## Ag₂CaSiO₄ (I4̄2m)
r2SCAN meta-GGA results
V/N: 13.5 Å^3/atom

## TiTaW (Imma), ε_[001] = -1.2%, uniaxial
SevenNet-l3i5 (machine-learned potential) results
strain energy per atom: 1.015 meV/atom
applied uniaxial stress (σ > 0 for tension): -1.589 GPa